DFT results

We ran DFT (r2SCAN) on Zn3Pd2Ti (space group #99) and found that its largest sphere-integrated spin magnetic moment is 0.50 μB.

We ran DFT (r2SCAN) on NiMo (space group #11) and found that its E_f is 0.01 eV/atom.

When MoBe12 (space group I4/mmm) is calculated with DFT (r2SCAN), the interband imaginary permittivity ε″ at 3 eV is 15 and the interband imaginary permittivity ε″ at 5 eV is 12.

When BiPt2Y2 (space group #127) is calculated with DFT (r2SCAN), the mean Bader atomic volume of yttrium is 14.8 Å³, the mean Bader atomic volume of platinum is 26.8 Å³ and the mean Bader atomic volume of bismuth is 30.6 Å³.

When Sr5N2Se2 (space group #12) is calculated with r²SCAN+SOC, the bandgap (r2SCAN, SOC included) is 1.06 eV.

We ran DFT (r2SCAN) on AlNi5Sc12 (space group #71) and found that its interband imaginary permittivity ε″ at 3 eV is 12 and its interband imaginary permittivity ε″ at 5 eV is 5.6.

We ran r²SCAN+SOC on C16H24Br4N2Zn (space group #1) and found that its bandgap (r2SCAN, SOC included) is 3.22 eV.

We ran DFT (r2SCAN) on Sc8P3Se4S (space group #166) and found that its wavelength of the reflectance dip is 570 nm and its reflectivity at the dip is 22 %.